DFT results

isolated neutral Cr–Pd atom pair, lowest electronic state found, relative to the separate atoms | scalar-relativistic CCSD(T) (remark: not checked against measurements) | V(r = 0.7 Å): 549.6 eV | V(r = 0.8 Å): 314.6 eV | V(r = 0.9 Å): 187.7 eV | V(r = 1 Å): 114.9 eV | V(r = 1.1 Å): 71.17 eV | V(r = 1.2 Å): 43.66 eV
near-interface O vacancy in Al2O3/Al0.25Ga0.75N(0001), 0.8 Å into the amorphous Al2O3 from interface 1, the Ga face, (0001), of Al0.25Ga0.75N against Al2O3, at a site bonded to 2 Al + 1 Ga | DFT-HSE06 (remark: one site in one model; a nearby site is lower; a lower state of another sort isn't counted; a lower structure may be missing; this method missed its lab check; includes rebonding) | 1D configuration coordinate offset ΔQ, charge states +2/0: 7.7 amu^½ Å